Calculated properties

| crystal | symmetry | theory | remark | result |
|---|---|---|---|---|
| RbTlBeCl<sub>4</sub> | P2<sub>1</sub>/m, No. 11 | hybrid DFT (HSE06) | - | theoretical least direct gap 5.84 eV; theoretical band gap with spin-orbit coupling 5.34 eV; theoretical least direct gap with spin-orbit coupling 5.38 eV |
| La2Be2GeO7 | P-421m | DFT (r2SCAN) | - | mean Bader basin volume (La) 18.0 Å³; mean Bader basin volume (Be) 1.4 Å³; mean Bader basin volume (Ge) 7.5 Å³; mean Bader basin volume (O) 14.3 Å³ |
| RbCaICl2 | P4/mmm | r2SCAN with spin–orbit coupling | - | valence spin splitting 0.00 meV; valence spin splitting coefficient α 0.00 eV Å; conduction spin splitting 0.00 meV; conduction spin splitting coefficient α 0.00 eV Å |
| BaCuCm2O5 | P4/mbm | r2SCAN+U | - | mean Bader basin volume (Ba) 22.6 Å³; mean Bader basin volume (Cu) 11.4 Å³; mean Bader basin volume (Cm) 16.0 Å³; mean Bader basin volume (O) 12.6 Å³ |
| Rb2LiPuF6 | Fm-3m | r2SCAN+U | - | theoretical band gap 2.4 eV |
| Na<sub>4</sub>In<sub>3</sub>GaS<sub>8</sub> | R-3m, No. 166 | DFT (r2SCAN) | - | mean electron effective mass 0.41 m_e |
| Sr<sub>2</sub>NiPdIn<sub>4</sub> | Amm2, No. 38 | DFT (r2SCAN) | - | shear modulus 27.7 GPa; Young's modulus 70.6 GPa; Poisson ratio 0.27; density 6.88 g/cm³; hydrostatic bulk modulus 48.4 GPa; universal anisotropy index 0.81 |
| TbDy<sub>2</sub>YN<sub>4</sub> | P2/m, No. 10 | DFT (r2SCAN) | 4f levels left out | theoretical band gap 0.4 eV |
| C<sub>12</sub>H<sub>8</sub>MoN<sub>2</sub>O<sub>4</sub>Zn | P2<sub>1</sub>/m, No. 11 | r2SCAN+rVV10 | - | volume 10 Å³/atom |
| Fe<sub>6</sub>CoNi | R-3m, No. 166 | DFT (r2SCAN) | - | volume 12 Å³/atom |
| Ba<sub>3</sub>Rh(CN)<sub>3</sub> | P6<sub>3</sub>/m, No. 176 | DFT (r2SCAN) | - | distance to the next valence band 0.00 eV |
| RuBi<sub>4</sub>I<sub>2</sub> | I4/m, No. 87 | r2SCAN+rVV10 | - | electron density of states mass 2.3 m_e; effective density of conduction states at 300 K 8.7e+19 per cm³; distance to the next conduction band 0.00 eV; hole mass 3.5 m_e; hole density of states mass 7.5 m_e; effective density of valence states at 300 K 5.2e+20 per cm³ |